First-principles data

Task: estimate the HSE06 ΔSCF on r2SCAN+rVV10 geometries result for a Cl atom (in C2H6ClSi; bonded to Si; accepting an H bond from N) of the adsorbed product of the step N-H* + SiMe3Cl → N-SiMe2Cl* + CH4 on β-Si₃N₄(0001) (6.0 NH₂/nm², 6.0 NH/nm²) (adsorption density 0.67 nm⁻²) (remark: its lab check passed, but had no case like this; the product may have lower forms).
Answer: Cl 2p3/2 core-level binding energy (CLBE, from the surface's pre-adsorption vacuum level, aligned to one measured peak) 203.73 eV

Q: What does ωB97M-V//r2SCAN+rVV10 give for the reaction [C4H6O2]H* + RuO4 → [C4H6O2]ORuO2(OH)* at a full inhibitor layer of butanoic acid (bound by nPrCOOH + OH* → C4H7O2* + H2O; 0.7 per nm²) on methylated amorphous SiO2 (a model of SiOCH), with 2.8 Si-CH3 and 1.4 OH per nm² (1.45 nm² cell) (remark: not checked against measurements; one patch of a glass that a learned potential made; the slab may have a lower form)?
A: The adsorbed-product state energy with respect to the isolated reactants is -2.25 eV.

Task: estimate the r2SCAN+rVV10 result for H₂ adsorbed on fluorinated β-Ga₂O₃(010) with 2.9 terminal and 8.7 bridging F per nm² (non-dissociative adsorption, θ = 0.73 nm⁻²) (remark: not checked against measurements; the surface is metastable, as it has a lower form).
Answer: E_slab+ads − E_slab − E_ads,free -0.27 eV

Task: estimate the r2SCAN + T-matrix and Boltzmann transport result for antimony substituting for aluminum (Sb(Al)) in zinc-blende AlAs (F-43m) (1×10²⁰ cm⁻³ of defects in the +2 charge state, neglecting phonon-carrier scattering) (remark: this method missed its lab check on dopants that give free carriers).
Answer: average phonon-defect relaxation rate 1/τ at 0.5 THz, mass mismatch only 0.027 ns⁻¹, average phonon-defect relaxation rate 1/τ at 1 THz, mass mismatch only 0.58 ns⁻¹, average phonon-defect relaxation rate 1/τ at 1.5 THz, mass mismatch only 5.5 ns⁻¹, average phonon-defect relaxation rate 1/τ at 2 THz, mass mismatch only 55 ns⁻¹, average phonon-defect relaxation rate 1/τ at 3 THz, mass mismatch only 45 ns⁻¹ and average phonon-defect relaxation rate 1/τ at 4 THz, mass mismatch only 31 ns⁻¹

Q: What does hybrid DFT (HSE06) give for a silicon dangling bond back-bonded to one oxygen and two germanium atoms near the interface of HfO₂/SiO₂ on Si₀.₇₅Ge₀.₂₅(001) biaxially strained to match silicon (0.4 Å into the Si0.75Ge0.25 from interface 4, the lower (001) face of Si0.75Ge0.25 against SiO2, total charge -1, reaction: Si-H + H in a bond of the channel → bare Si + H2) (remark: one path at one site in one model; the bonds that change differ from those named; this method missed its lab check)?
A: The energy of the initial state relative to the neutral dangling bond alone, H2 in the gas and an electron at the conduction edge of Si0.75Ge0.25 is -0.97 eV and the energy of the transition state relative to the neutral dangling bond alone, H2 in the gas and an electron at the conduction edge of Si0.75Ge0.25 is 0.55 eV.

Q: What does B2GP-PLYP-D3(BJ)//ωB97X-D3(BJ) give for the gas-phase dissociative ionization e⁻ + SnH(NH2)2 → Sn(NH2)2⁺ + H + 2 e⁻ (remark: not checked against measurements)?
A: The 0 K thermochemical threshold energy is 9.36 eV.

Q: What does HSE06+rVV10 on r2SCAN+rVV10 geometries give for one Sn atom on suspended single-layer 1H-WSe₂ containing one W vacancy (remark: not checked against measurements; a trap on the path costs more to leave; from below, a trap on the path costs more to leave; assumes that the spin changes freely; leaving the opening costs more)?
A: The penetration barrier from above, relative to the landing site is 0.65 eV and the through-layer migration barrier for an atom landing on the lower face, relative to its landing site is 0.64 eV.

Task: estimate the r2SCAN+rVV10 result for a surface Ru atom (bonded to 9 Ru, and to Cl of the adsorbate; level with the adsorbate-free surface's top heavy atom; one of 7 alike) beside the adsorbed product of the step MoOCl4 → MoOCl3* + Cl* on clean Ru(0001) surface (adsorption density 0.99 nm⁻²) (remark: the product may have lower forms).
Answer: minimum bond distance r_min(Ru–Ru) 2.59 Å, maximum Ru–Ru bond length 2.75 Å and substrate–adsorbate bond distance d(Ru–Cl) 2.63 Å

Q: What does r2SCAN+rVV10 give for wurtzite GaN with 33.3% Lu on the cation sublattice (zero stress, one Ga₃₂Lu₁₆N₄₈ SQS supercell, coherent switching path through the planar layered-hexagonal structure)?
A: The average displacement of the anions with respect to the cations is 1.183 Å and the average dynamical charge per anion along the switching path is -3.02 e.

Q: What does r2SCAN+rVV10 give for the etch step (*Si)2(*SiF)SnF + HF(g) → (*Si)2SnF2 + *SiHF (HF breaking the Sn-Si dimer bond; Sn in place of the reacting Si atom) on silicon (100) surface in the 2×1 reconstruction with one fluorine atom at each end of every dimer (computational cell spanning 1.18 nm² in the surface plane) (remark: not checked against measurements)?
A: The adsorption energy ΔE_ads of the unreacted species (more negative = more strongly bound) is -0.38 eV and the E(product) − E(separated reactants) is -0.68 eV.

Task: estimate the DFT (r2SCAN) result for zinc at an interstitial site (Znᵢ) in InAl₇N₈ (Cm) (alloy with ordered site occupancies) (remark: a lower state may be missing).
Answer: no. of unpaired electrons for defect charge +2 0.0, no. of unpaired electrons for defect charge +1 1 and no. of unpaired electrons for defect charge 0 0.0

Task: estimate the rev-vdW-DF2 result for the reaction SiCl2CH3* → SiClCH3* + Cl* on Ni(111) (remark: not checked against measurements).
Answer: energy of reaction with all species adsorbed separately -0.56 eV

Q: What does RPBE//rev-vdW-DF2 give for the elementary step CH₂CH* + O* → C₂H₂* + OH* on Mo(110) (remark: a lower path, on which other bonds change too, may exist)?
A: The activation energy relative to the separately adsorbed reactants is 1.34 eV.

Q: What does r2SCAN+rVV10 give for one CO2 molecule in porous organosilicate glass (SiCOH) with two methyl groups to three Si (modelled as Si27C18O45H54) (remark: not checked against measurements; the glass is a bond-switching model)?
A: The E_sol (most stable site, vs. free gas, < 0 if bound, median of 5 cells) is -0.41 eV and the incorporation energy with zero-point correction at the most stable site (from the free gas, negative if exothermic, median over 5 cells) is -0.39 eV.

Q: What does transition-state theory on rev-vdW-DF2//r2SCAN+rVV10 give for the reaction O-H* + HfCl4 → O-HfCl3* + HCl at a full inhibitor layer of (dimethylamino)trimethylsilane (bound by SiMe3(NMe2) + H* → SiC3H9* + C2H7N; 3.0 per nm²), less one molecule per cell, on hydroxylated m-ZrO₂(-111) surface (4.5 bridging OH/nm²) (A = 1.33 nm², P = 10 Pa) (remark: not checked against measurements; with estimated vibrations)?
A: The common logarithm of the net per-site reaction rate in s⁻¹ at 150 °C, competition from other reactions ignored is 4.1, the common logarithm of the net per-site reaction rate in s⁻¹ at 250 °C, competition from other reactions ignored is 4.1 and the common logarithm of the net per-site reaction rate in s⁻¹ at 350 °C, competition from other reactions ignored is 4.1.

Task: estimate the LAK ΔSCF on r2SCAN geometries result for an O atom (neighbours Ga at 1.95 Å (which has 4 O), In at 2.08 Å (6 O), In at 2.12 Å (5 O), Zn at 2.43 Å (4 O); 2.47 Å from the defect) at interstitial H (charge -1; as H on metal; nearest metals Zn at 1.7 Å, Ga at 1.7 Å, Zn at 2.9 Å, Zn at 3.0 Å and In at 3.3 Å) in amorphous phase of In-Ga-Zn-O with 1:1:2 cation stoichiometry (remark: not checked against measurements; a learned potential made the glass; usually not the lowest form at this charge; includes a lasting rearrangement of the glass; without the cell's charged background, about 0.2 eV higher per unit of positive charge).
Answer: O 1s binding energy relative to the average for oxygen in the defect-free film -0.47 eV

Task: estimate the DFT (r2SCAN) result for an O atom (bonded to 4 Zn; 2.96 Å from the defect) at an O vacancy (charge +2; the missing O was bonded to 4 Zn; nearest metals Zn at 2.2 Å, Zn at 2.3 Å, Zn at 2.5 Å, Zn at 2.6 Å and Zn at 2.7 Å) in amorphous phase of In-Ga-Zn-O with 1:3:6 cation stoichiometry (remark: not checked against measurements; a learned potential made the glass; without the cell's charged background, about 0.2 eV higher per unit of positive charge; with the core hole its sign may differ).
Answer: initial-state O 1s core-level binding energy shift relative to the O average in the defect-free film 0.19 eV and initial-state O 1s core-level binding energy shift relative to the same atom in the defect-free structure 0.37 eV

Q: What does DFT (r2SCAN) give for cleavage on the (100) plane of Al₃Sc (Pm-3m) (L12 structure, cut between atomic planes 2.04 Å apart, with Al and Sc outermost on one side and Al on the other)?
A: The number of broken bonds per unit area is 48.0 per nm² and the longitudinal stiffness coefficient C_nnnn along the plane normal n is 206 GPa.

Task: estimate the DFT (r2SCAN) result for an In atom (bonded to 6 O; 3.17 Å from the defect) at interstitial H (charge +1; as a hydroxyl; nearest metals In at 2.6 Å, In at 2.7 Å, In at 2.8 Å, In at 2.9 Å and In at 3.0 Å) in indium gallium oxide (amorphous, 3 In per 1 Ga) (remark: not checked against measurements; a learned potential made the glass; includes a lasting rearrangement of the glass; without the cell's charged background, about 0.2 eV higher per unit of positive charge; with the core hole its sign may differ).
Answer: initial-state In 1s core-level binding energy shift relative to the In average in the defect-free film 0.42 eV and initial-state In 1s core-level binding energy shift relative to the same atom in the defect-free structure -0.12 eV

Task: estimate the r2SCAN+rVV10 result for indium adatom on free-standing single-layer 1T-HfS₂ (remark: a shallow level, mostly set by the cell's size; depends on the cell's size; such values missed their lab check).
Answer: (0/1+) CTL above the VBM 1.39 eV, (0/1+) CTL below the CBM 0.24 eV and ε(+1/0) vs. vacuum -5.32 eV

Q: What does CCSD(T) with measured sublimation enthalpies give for the reaction Ir(MeCp)(chd)(g) + 63/2 H2O2(g) → Ir(s) + 12 CO2(g) + 39 H2O(g) (chd: 1,3-cyclohexadiene)?
A: The ΔH_298K for the reaction is -104.78 eV.

Task: estimate the r2SCAN+rVV10//rev-vdW-DF2 result for the reaction Al(CH3)2* → Al(CH3)* + CH3* on Al/Ni-terminated NiAl(110) precovered with 6.4 CH per nm² (0.94 nm² of surface per periodic cell) (remark: the same calculation in rev-vdW-DF2 missed its lab check on clean surfaces' barriers; the layer rearranges into a lower form than its reference; the layer has a lower arrangement that the search missed).
Answer: Ea,rev (from separately adsorbed products) 0.49 eV

Task: estimate the r2SCAN+rVV10 result for Mg-substituted Pbca Hf₀.₅Zr₀.₅O₂ (antipolar orthorhombic), Mg/(all cations) = 6.25%, compensating O vacancy site fraction = 3.12% (zero stress, one Hf₁₅Zr₁₅Mg₂O₆₂ special quasirandom structure (SQS)).
Answer: average Bader charge of Mg 1.77 e, average Bader charge of Hf 2.72 e, average Bader charge of Zr 2.68 e and average Bader charge of O -1.36 e

Q: What does r2SCAN + a Boltzmann size-effect model give for CrB-type ZrAl (Cmcm) ((110) top surface, current in that plane and perpendicular to [001], single crystal with fully diffuse surfaces) (remark: not checked against measurements; its bulk resistivity comes from a calculation that missed its lab check)?
A: The square-wire resistivity at 295 K and 5 nm linewidth is 94.1 uOhm cm, the square-wire resistivity at 295 K and 10 nm linewidth is 69.3 uOhm cm and the square-wire resistivity at 295 K and 20 nm linewidth is 57.4 uOhm cm.

Task: estimate the scalar-relativistic MP2 result for an isolated Li⁰–Co⁰ atom pair (unrestricted formalism, lowest electronic state obtained) (remark: unlike r2SCAN's).
Answer: difference between the numbers of majority- and minority-spin electrons at 1 Å 0.00

Task: estimate the DFT (r2SCAN) result for a Zn atom (bonded to 4 O; 2.85 Å from the defect) at interstitial H (charge -1; as H on metal; nearest metals In at 1.7 Å, Zn at 2.8 Å, Ga at 3.6 Å and Ga at 3.8 Å) in low-density amorphous InGaZnO₄ (4.75 g/cm³) (remark: such values missed their lab check; a learned potential made the glass; usually not the lowest form at this charge; the sign means little, as η is near 1).
Answer: ⁶⁷Zn C_Q 11.3 MHz and quadrupolar asymmetry parameter ηQ 0.92

Q: What does scalar-relativistic r2SCAN give for an isolated S⁰–Xe⁰ atom pair (state: lowest found, energy reference: free atoms) (remark: not checked against measurements)?
A: The potential energy of interaction with the atoms 1.2 Å apart is 78.17 eV, the potential energy of interaction with the atoms 1.3 Å apart is 52.75 eV, the potential energy of interaction with the atoms 1.4 Å apart is 35.03 eV, the potential energy of interaction with the atoms 1.5 Å apart is 22.91 eV, the potential energy of interaction with the atoms 1.6 Å apart is 14.77 eV and the potential energy of interaction with the atoms 1.8 Å apart is 5.836 eV.

Q: What does DFT (LDA) give for R-stacked bilayer MoS₂ halfway between the AbA BcB and AbA CaC stackings (anion sites in capitals, lowest plane first, at a biaxial strain of +4%) (remark: not checked against measurements)?
A: The energy measured from that of the AbA BcB registry is 22.86 meV per unit cell and the interlayer separation measured between the facing planes of atoms is 2.962 Å.

Q: What does DFT (r2SCAN) give for a-HfO₂/a-In₂O₃ interface with a nearby oxygen vacancy (2.4 Å inside amorphous In₂O₃ from interface 1, site with 4 bonds to In, EF set at EV of amorphous In₂O₃, exchange with O₂ molecules) (remark: one site in one model; not converged with the cell's size; a lower structure may be missing; not checked against measurements)?
A: The E_form(q = +2) is -0.39 eV.

Q: What does r2SCAN ΔSCF on r2SCAN+rVV10 geometries give for a C atom (in CF; bonded to F, and to 2 Ru of the surface) of reacted CF2 (split into CF (on Ru) and F (on Al)) on bare (110) face of RuAl (adsorption density 1.00 nm⁻²) (remark: not checked against measurements; other products may be lower)?
A: The C 1s BE shift from C with 2 bonded F neighbors in CF₂ vapor (WF of the adsorbate-free surface added) is -7.99 eV, the initial-state contribution to ΔCEBE(C 1s) w.r.t. C bonded to 2 F in an isolated CF₂ molecule, with the work function φ of the adsorbate-free slab added is -1.89 eV and the core-hole relaxation component of the carbon 1s binding energy shift relative to C bonded to 2 F in an isolated CF₂ molecule, vacuum-aligned by adding the work function of the adsorbate-free slab is -6.10 eV.

Task: estimate the scalar-relativistic r2SCAN result for an isolated Cu⁰–Cd⁰ atom pair (energetically most favorable electronic state identified).
Answer: E(HOMO) at a distance of 0.3 Å -2.71 eV, E(HOMO) at a distance of 0.35 Å -5.19 eV, E(HOMO) at a distance of 0.4 Å -6.37 eV, E(HOMO) at a distance of 0.45 Å -5.49 eV, E(HOMO) at a distance of 0.5 Å -5.10 eV and E(HOMO) at a distance of 0.6 Å -4.03 eV

Q: What does optB88-vdW//rev-vdW-DF2 give for the Al(CH₃)₂Cl* + Ti(CH₃)Cl₃* ⟶ Al(CH₃)₂Cl₂* + Ti(CH₃)Cl₂* step at the Al-terminated γ-TiAl (110) slab (remark: the same calculation in rev-vdW-DF2 missed its lab check; the saddle is only one stage's, and another may be higher; DFT didn't follow the whole path)?
A: The activation energy relative to the separately adsorbed reactants is 0.72 eV.